We ran r2SCAN+rVV10 on Cd2Ge2As3P (space group C2) and found that its formation energy per atom is -0.1 eV/atom. We ran r2SCAN meta-GGA on rubidium bisulfate (RbHSO4) (space group P2_1/c) and found that its formation energy per atom is -1.7 eV/atom. In the lab, it shows a formation enthalpy of -1145.2 kJ/mol (298 K). When TlCeMgS3 (space group Pnma) is calculated with r2SCAN+rVV10, the formation energy per atom is -1.6 eV/atom. When ZrFe4Ga8 (space group I4/mmm) is calculated with r2SCAN meta-GGA, the formation energy per atom is -0.2 eV/atom. We ran r2SCAN meta-GGA on TiRh6In5 (space group Cmmm) and found that its formation energy per atom is -0.6 eV/atom. When Sr2YAlCr2O7 (space group Ima2) is calculated with r2SCAN+U, the formation energy per atom is -3.0 eV/atom. When SbP2 (space group C2/m) is calculated with r2SCAN+rVV10, the formation energy per atom is 0.1 eV/atom. When Ni3Zn3Ge (space group R-3m) is calculated with r2SCAN meta-GGA, the formation energy per atom is -0.2 eV/atom. We ran r2SCAN meta-GGA on Tb3DyN4 (space group Pm-3m) and found that its formation energy per atom is -2.0 eV/atom. We ran r2SCAN+U+rVV10 on Cd3CoCl8 (space group R-3m) and found that its formation energy per atom is -1.3 eV/atom. We ran r2SCAN meta-GGA on NaMn2S4 (space group P2/m) and found that its formation energy per atom is -1.0 eV/atom. We ran r2SCAN+U on Rb6NpO6 (space group R-3) and found that its formation energy per atom is -2.0 eV/atom.